Computed values

| Crystal | System | Functional | Remark | Lowest frequency of resonant phonon scattering, identified from phase shifts, sharp or broad [THz] |
|---|---|---|---|---|
| 3C-SiC | fluorine interstitial (F_i), charge state -1 | r2SCAN + T-matrix | not checked against measurements; the defect's scattering is probably a little low; a charged defect's resonance can depend on the cell's size | 13 |